First-principles data

[HSE06] scandium yttrium nitride (Sc₂YN₃) (space group Immm): computed VBM–CBM gap = 0.97 eV
[PBEsol] KMnSb (space group P4/nmm): polycrystalline transverse sound velocity = 1.944 km s⁻¹, elastic Debye temperature θ_D = 212.3 K